When orthorhombic NbCBr (Pmmn) is calculated with r2SCAN+D4, the formation energy is -0.53 eV per atom.
When monoclinic ZrCl4 (P2/c) is calculated with r2SCAN+D4, the formation energy is -2.16 eV per atom. In the lab, it shows a formation enthalpy of -980.5 kJ/mol (single crystal, 298 K).
When orthorhombic TlSb3O4I2 (Amm2) is calculated with DFT (r2SCAN), the formation energy is -1.05 eV per atom.
We ran r2SCAN+rVV10 on monoclinic Be2P2O7 (C2) and found that its formation energy is -2.65 eV per atom.
When Pd3HgPbS2 (R-3m) is calculated with DFT (r2SCAN), the formation energy is -0.41 eV per atom.
We ran DFT (PBEsol) on orthorhombic Rb2TlSn3F9 (Amm2) and found that its formation energy is -2.32 eV per atom.
When orthorhombic SrZn2Ge2O7 (Pmn21) is calculated with DFT (r2SCAN), the formation energy is -2.01 eV per atom.
When orthorhombic Zr2TiTaP2 (Immm) is calculated with DFT (r2SCAN), the formation energy is -1.18 eV per atom.